Formula, Symmetry, Case, Theory, Remark, Result
Zr₃MoRh₂, P4/mmm, "Nb-on-Zr substitution (Nb_{Zr}) (14-fold site), sublattice concentration 1/12", HSE06, -, density of states within about 0.4 eV of the Fermi energy 0.478 states/eV per atom
Cd₅Hg₃Te₈, P-4, -, PBEsol, -, Voigt–Reuss–Hill shear modulus 13.76 GPa; VRH Young's modulus 37.16 GPa; elastic stiffness c11 52.30 GPa; elastic stiffness c12 35.94 GPa; elastic stiffness c13 35.97 GPa
RbBeI3, C2/m, "neutral I vacancy (3-fold site), 30-atom cell, from the pure elements", HSE06, doubtful: it includes the strain energy of another functional's geometry, E_form 2.9 eV
ScTi₂PtN, I4/mcm, "(100) surface, 5.7 Å thick film", PBEsol, -, γ_surf 2.1 J/m2
ZrTiZnGa, I-4m2, "(100) surface, 4.1 Å thick film", r²SCAN, -, calculated bandgap 0.0 eV
Fr₂HgF₂Cl₂, I4/mmm, "(100) surface, 5.0 Å thick film", r²SCAN, -, ionization energy 5.9 eV
Cr3Si-type Nb₃Al, -, -, optB88-vdW, -, density of states within about 0.4 eV of the Fermi energy 1.272 states/eV per atom
KInS, Cmcm, "(001) surface, 15.0 Å thick film", HSE06, doubtful: it includes the strain energy of another functional's geometry, γ_surf 0.2 J/m2
Mg₆NiO₈, Fm-3m, "neutral O vacancy (V_{O}) (6-fold site), 60-site supercell", PBEsol+SOC, -, total spin magnetic moment of the cell 1.998 μB; largest local spin magnetic moment μ_spin 0.353 μB; maximum magnitude of the site-projected orbital moment 0.024 μB
AuSn₃Sb, P2₁/c, "(001) surface, 5.9 Å thick film", PBEsol+D3(BJ), doubtful: it includes the strain energy of another functional's geometry, γ_surf 0.7 J/m2
Cd₃SSeTe, Imm2, -, MACE-MPA-0 (machine-learned potential), -, heat of formation -0.6 eV per atom
CoCuSn2, P-3m1, "(10-10) surface, 13.8 Å film", PBEsol, -, density of states within about 0.2 eV of the Fermi energy 0.676 states/eV per atom
WSnS₄, P-3m1, "P-on-S substitution (P_{S}) (site 3 of 4), sublattice concentration 1/24", r²SCAN+D3(BJ), -, "a 3.375 angstrom; unit-cell edge length c 24.49 angstrom; doped-site bond distance d_avg, averaged over the 3 nearest neighbours 2.441 angstrom; change in average atomic volume -0.011 %"
YAu₃Ga₂, P-1, -, HSE06, -, density of states within about 0.4 eV of the Fermi energy 0.285 states/eV per atom
IrZn2Ge, P63/mmc, "(0001) surface, 12.3 Å film", HSE06, -, calculated bandgap 0.0 eV
Hf₆C₅, R-3m, "Ti-on-Hf substitution (Ti_{Hf}) (site 2 of 3), sublattice concentration 1/18", PBEsol, -, "a 3.596 angstrom; unit-cell edge length c 41.27 angstrom; doped-site bond distance d_avg, averaged over the 4 nearest neighbours 2.124 angstrom; change in average atomic volume -1.110 %"
NaCl-type KH, -, "neutral K vacancy (V_{K}), 32-site supercell", LDA, -, total spin magnetic moment of the cell 1 μB; largest local spin magnetic moment μ_spin 0.115 μB
TiNi₃Zn₂, P4/mmm, "(110) surface, 3.8 Å thick film", PBEsol, -, E_vac − E_F 4.3 eV
BaTiO₃, C222₁, "As-on-O substitution (As_{O}) (site 5 of 5), sublattice concentration 1/18", PBEsol, doubtful: the cell isn't fully relaxed, substitution energy 7.2 eV
Ni₃CuAl₂, P4/mmm, "(110) surface, 8.2 Å thick film", WC, doubtful: it includes the strain energy of another functional's geometry, γ_surf 1.8 J/m2
Cr₂CoGaO₆, R3, -, PET-OMat-S+D3(BJ) (machine-learned potential), -, elastic stiffness c44 119.5 GPa; isotropic Poisson ratio (VRH) 0.278
MgZn₇S₅Te₃, Cm, "Al-on-Zn substitution (Al_{Zn}) (site 4 of 7), sublattice concentration 1/14", PET-MAD-S 1.6 (machine-learned potential), -, substitution energy 0.2 eV
ScAuZnAl, -, "(110) film, ≈9 Å thick, Zn → Li substitution at the outermost Zn sites", WC, -, E_vac − E_F 2.8 eV
Bi₁₂As₄SbS₂₃, Cm, -, PBEsol+D3, doubtful, largest local spin magnetic moment μ_spin 0.104 μB